Simulation summary

Mg4Zn3O7 (R-3m), Au substituting for Zn (site 2 of 2), 16.7% Au by GGA-PBEsol (remark: doubtful: the result may have an error that comes from the set-up or the analysis) => average distance from the dopant site to its 6 nearest neighbors 2.657 Å
HfZrTiPd$_{4}$As$_{4}$ (#1), neutral Zr self-interstitial ($\mathrm{Zr_{i}}$), 33-atom supercell, elemental reference states by SG4 (remark: doubtful: it includes the strain energy of another functional's geometry) => formation enthalpy -2.16 eV
hafnium chromium phosphide HfCrP (#62), (001)-oriented surface, 3.7 Å thick film by PET-OMat-S (machine-learned potential) => surface energy σ 2.11 J m⁻²
yttrium hafnium zirconium carbide Y$_{4}$HfZrC$_{6}$ (#12) by PET-MAD-S 1.6 (machine-learned potential) => bulk elastic modulus 135 GPa
V-Cr compound V$_{7}$Cr (#139), (100)-oriented surface, 10.4 Å thick film by r2SCAN+rVV10 => DOS within ~0.2 eV of E$_{F}$ 1.460 states/eV per atom
lanthanum indium germanide La$_{2}$InGe$_{2}$ (#127) by r²SCAN => cell parameter a 7.712 Å, c lattice constant 4.455 Å
rubidium gallium hydride RbGaH$_{2}$ (#62), Ge atom occupying a Ga lattice site (GeGa), 1 in every 16 substituted by r²SCAN => cell parameter a 7.473 Å, unit-cell parameter b 4.575 Å, c lattice constant 9.411 Å, average distance from the dopant site to its 2 nearest neighbors 1.597 Å, lattice volume change on a per-atom basis 1.326 %
Cs$_{3}$Cl$_{2}$Br (#164), (11$\bar{2}$0)-oriented surface, 9.9 Å thick film by r²SCAN => VBM depth below vacuum 5.49 eV
Ca-Sr-Pd compound CaSr$_{3}$Pd (#42) by DFT-LDA => DOS within ~0.4 eV of E$_{F}$ 0.602 states/eV per atom
Pt9InSn2 (P4/mmm), neutral Sn vacancy, 24-atom cell by HSE => DOS within ~0.4 eV of E$_{F}$ 0.533 states/eV per atom
Ca-Pd-Ga compound Ca$_{2}$Pd$_{2}$Ga (#15) by r2SCAN+D3(BJ) => V/N 20.9 A^3/atom
Ruddlesden–Popper Ba$_{3}$Zr$_{2}$O$_{7}$ by GGA-PBEsol => V/N 15.8 A^3/atom
In$_{3}$As$_{2}$Sb (#164), neutral In-on-As antisite defect (InAs), 24 atoms/cell by GGA-PBEsol => average nearest-neighbor outward relaxation at the defect site 0.160 Å, largest atomic shift in the host crystal 0.208 Å
ordered Ta$_{0.875}$Nb$_{0.125}$ (#139) by r²SCAN => cell parameter a 4.673 Å, c lattice constant 13.21 Å, theoretical density 15.65 g/cm³, avg. NN distance r$_{NN}$ 2.854 Å, shortest interatomic distance 2.852 Å
Ti-Co-Al compound TiCoAl (#63) by HSE12s => DOS within ~0.4 eV of E$_{F}$ 0.381 states/eV per atom
Rb$_{3}$Tl$_{3}$Cl$_{2}$Br$_{4}$ (#8) by HSE => energy of mixing ΔE$_{mix}$ (reference states: Tl$_{3}$ClBr$_{2}$ and Rb$_{3}$ClBr$_{2}$, both in space group P$\bar{3}$m1) -2.232 meV per atom
Ba-Mn-Sn compound BaMn$_{2}$Sn$_{2}$ (#139), neutral He interstitial ($\mathrm{He_{i}}$), 25-atom supercell, elemental reference states by GGA-PBEsol => formation enthalpy 1.63 eV
Ir3Rh3Pt2Al8 (Fmm2) by MS-PBEl => DOS within ~0.4 eV of E$_{F}$ 0.263 states/eV per atom
Fe-Rh-Ni compound FeRhNi$_{6}$ (#123), neutral Rh-on-Fe antisite defect (RhFe), 32 atoms/cell by r2SCAN+rVV10 => DOS within ~0.4 eV of E$_{F}$ 0.982 states/eV per atom, near-E$_{F}$ spin polarization -66.32 %, net μ$_{spin}$ per cell 33.32 μB, largest single-site spin moment (m$_{max}$) 3.223 μB
barium nickel silicide BaNiSi (#64), (001)-oriented surface, 3.8 Å thick film by r²SCAN => surface energy σ 1.07 J m⁻²
ordered Sn$_{0.25}$Ge$_{0.75}$O$_{2}$ (#10), N atom occupying an O lattice site (NO) (site 3 of 4), 1 in every 32 substituted by BEEF-vdW => computed largest gap near E$_{F}$ 1.191 eV, computed electronic gap between occupied and empty levels 1.191 eV
B$_{3}$Si (#74), Ni atom occupying a Si lattice site (NiSi) (site 1 of 2), 1 in every 8 substituted by SOGGA11 (remark: doubtful: it includes the strain energy of another functional's geometry) => substitutional energy 2.09 eV
In$_{2}$Ga$_{2}$BAs$_{5}$ (#119), (100)-oriented surface, 4.0 Å thick film by HSE (remark: doubtful: it includes the strain energy of another functional's geometry) => surface energy σ 0.44 J m⁻²
lutetium indium telluride LuInTe$_{2}$ (#8) by HSE => computed E$_{g}$ 0.52 eV
GaAlBAs$_{3}$ (#8), neutral B self-interstitial ($\mathrm{B_{i}}$), 36 atoms/cell by HSE (remark: doubtful) => net μ$_{spin}$ per cell 0.500 μB, largest single-site spin moment (m$_{max}$) 0.029 μB
palladium gold antimonide Pd$_{12}$Au$_{3}$Sb (#123), neutral H interstitial ($\mathrm{H_{i}}$), 32-atom supercell, elemental reference states by GGA-PBEsol => formation enthalpy -0.37 eV
vanadium sulfide V$_{5}$S$_{4}$ (#87), Ru atom occupying a vanadium lattice site ($\mathrm{Ru_{V}}$) (7-fold site), 6.67% Ru-doped by HSE => DOS within ~0.4 eV of E$_{F}$ 0.364 states/eV per atom
La$_{2}$GeI$_{2}$ (#166), 2D form, 3 ML by r2SCAN+D3(BJ) (remark: doubtful) => hole effective mass (harmonic mean over directions) 0.433 m₀
Sr3NBi (P63/mmc), (11-20) surface, 7.2 Å film by HSE => electron affinity (EA) 2.33 eV
lutetium copper silicide LuCuSi (#194), La atom occupying a Lu lattice site (LaLu), 1 in every 8 substituted by r²SCAN => DOS within ~0.4 eV of E$_{F}$ 0.346 states/eV per atom
V-W-Mo compound V$_{7}$W$_{2}$Mo$_{2}$ (#12) by GGA-PBEsol => computed E$_{g}$ 0.00 eV
scandium indium gallium nitride Sc$_{2}$In$_{3}$GaN$_{6}$ (#12) by EV93 => computed E$_{g}$ 0.70 eV